Simulation summary

V4GaSnC2 [P-6m2, No. 187]
functional: AM05
formation energy: -0.5 eV per atom

ordered Mg0.5Zn0.5S0.5Se0.5 [R3m, No. 160]
functional: DFT (PBEsol)
remark: without LO-TO splitting
highest zone-center phonon: 346 cm⁻¹